Simulation summary

## Zr2Ni2Au(100) (P4/mbm), 10.4 Å slab
DFT (PBEsol) results
density of states within about 0.2 eV of the Fermi level: 0.711 states/eV per atom